Computed values

Compound & Symmetry & Functional & E$_{exf}$ per unit area [meV/Å^2] & E$_{exf}$ per atom [meV per atom] & Monolayer ionization potential [eV] & Monolayer electron affinity χ [eV] \\
\hline
Y$_{2}$NBr$_{3}$ & C2/m, monoclinic & r2SCAN+rVV10 & 14.5 & 46 & 6.25 & 3.98 \\